Relaxed structures from a DFT study of the aqueous cleavage of the Si-B bond of SiH2(OH)-BH3⁻ (a cluster model of boron-doped silicon) by water (helped by H3PO4); 3 further explicit waters

They can include metastable forms and fragments. Learned potentials proposed many of the starting structures.

The reactants' complex (1 B, 17 H, 9 O, 1 P and 1 Si atoms, charge -1, singlet), relaxed in B3LYP-D4 in a continuum of water:
29
pbc="F F F"
O -0.154 -2.065 -0.088
Si -0.749 -2.955 1.243
B -1.033 -1.879 2.898
O -1.769 -0.325 -1.275
O 1.041 2.772 1.016
P 0.402 1.418 1.072
O 0.249 1.049 2.616
O -1.085 1.519 0.51
O 1.125 0.286 0.355
O 1.874 0.873 -1.99
O -0.27 0.545 -3.364
O 2.108 3.362 -1.384
H 0.386 -1.27 0.147
H -1.973 -3.594 0.651
H 0.193 -4.122 1.386
H -1.513 -2.598 3.78
H 0.064 -1.454 3.286
H -1.797 -0.943 2.649
H -2.704 -0.579 -1.321
H -1.276 -1.105 -0.893
H 1.747 3.235 -0.464
H -0.089 0.134 2.791
H -1.367 0.811 -0.142
H 1.589 0.564 -1.039
H 1.047 0.746 -2.587
H -0.901 0.196 -2.683
H -0.194 -0.154 -4.032
H 3.026 3.654 -1.268
H 2.023 1.881 -1.871

The products' complex (1 B, 17 H, 9 O, 1 P and 1 Si atoms, charge -1, singlet), relaxed in B3LYP-D4 in a continuum of water:
29
pbc="F F F"
O -2.227 -0.335 1.821
Si -0.865 -0.114 2.695
B 2.982 -0.239 0.472
O -2.702 1.53 -1.001
O 0.175 -1.775 -0.031
P -0.82 -1.599 -1.269
O -0.149 -0.849 -2.38
O -1.153 -3.106 -1.721
O -2.128 -1.074 -0.734
O 1.199 1.379 -1.792
O 0.214 0.883 1.907
O -0.439 2.369 -0.166
H -2.175 -0.671 0.883
H -0.161 -1.376 3.009
H -1.302 0.582 3.923
H 4.165 -0.539 0.65
H 2.544 -0.891 -0.488
H 2.886 0.971 0.231
H -2.544 0.547 -0.991
H -2.843 1.766 -1.931
H 1.077 -1.38 -0.134
H 2.342 -0.515 1.495
H -0.4 -3.573 -2.122
H 1.901 1.063 -1.183
H 0.718 0.546 -2.062
H -0.242 1.848 0.673
H 1.066 0.476 1.617
H 0.252 2.004 -0.874
H -1.371 2.072 -0.499

An intermediate (1 B, 17 H, 9 O, 1 P and 1 Si atoms, charge -1, singlet), relaxed in B3LYP-D4 in a continuum of water:
29
pbc="F F F"
O 0.98 -1.53 -0.313
Si 0.61 -1.335 -1.902
B 1.669 0.026 -3.298
O -2.349 1.324 -0.746
O -0.377 1.297 2.957
P 1.049 0.619 2.685
O 0.924 -0.876 3.244
O 2.062 1.344 3.505
O 1.277 0.555 1.182
O 0.182 2.284 -0.567
O -2.35 0.077 1.629
O -0.816 -2.234 1.746
H -1.419 1.678 -0.75
H -0.751 -0.793 -2.047
H 0.863 -2.644 -2.522
H 1.335 1.19 -3.308
H 0.786 -0.689 -3.77
H 2.758 -0.29 -3.724
H -2.378 0.689 -1.478
H 1.095 -0.72 0.287
H -1.138 0.869 2.468
H 0.28 -1.445 2.724
H 0.69 2.181 -1.386
H 0.62 1.68 0.089
H -3.234 0.123 2.022
H 1.797 -0.207 -2.039
H -2.419 0.512 0.733
H -0.284 -2.189 0.924
H -1.462 -1.496 1.655

The reactants' complex (1 B, 17 H, 9 O, 1 P and 1 Si atoms, charge -1, singlet), relaxed in B3LYP-D4 in a continuum of water:
29
pbc="F F F"
O 0.882 -1.866 -0.32
Si 0.177 -2.419 1.132
B -0.672 -0.993 2.24
O 3.352 -0.784 -0.294
O 0.929 2.511 -1.506
P -0.119 1.648 -0.748
O 0.469 1.54 0.717
O -1.368 2.586 -0.727
O -0.394 0.302 -1.339
O 3.292 1.572 -1.589
O -2.871 -0.861 -1.225
O -3.608 1.498 -0.122
H 0.407 -1.101 -0.727
H -0.751 -3.535 0.724
H 1.325 -3.158 1.759
H -1.139 -1.495 3.266
H 0.191 -0.167 2.572
H -1.565 -0.44 1.594
H 3.957 -1.419 -0.704
H 2.461 -1.228 -0.298
H 1.892 2.131 -1.532
H 0.122 0.808 1.294
H -2.264 2.156 -0.46
H 3.907 2.15 -1.111
H 3.327 0.695 -1.111
H -2.831 -1.594 -0.591
H -1.947 -0.519 -1.28
H -3.464 0.572 -0.457
H -3.698 1.412 0.84

The products' complex (1 B, 17 H, 9 O, 1 P and 1 Si atoms, charge -1, singlet), relaxed in B3LYP-D4 in a continuum of water:
29
pbc="F F F"
O -1.338 -1.829 0.762
Si -2.501 -1.487 -0.341
B 2.956 -3.054 0.412
O -0.483 3.387 -0.169
O 1.12 0.224 -1.253
P 1.489 0.596 0.229
O 1.71 2.142 0.317
O 2.939 0.047 0.436
O 0.49 0.08 1.217
O -1.766 1.624 1.553
O -2.75 0.146 -0.469
O -1.023 1.439 -2.111
H -0.593 -1.184 0.885
H -2.138 -1.926 -1.709
H -3.723 -2.187 0.115
H 3.623 -2.868 -0.613
H 3.296 -2.231 1.287
H 1.752 -2.918 0.166
H 0.862 2.7 0.139
H -0.73 2.909 -0.99
H 0.287 0.669 -1.627
H 3.182 -4.178 0.876
H 3.017 -0.927 0.672
H -0.94 1.087 1.618
H -2.131 1.679 2.45
H -1.053 2.969 0.515
H -2.558 0.706 0.331
H -1.233 1.412 -3.057
H -1.761 0.975 -1.64
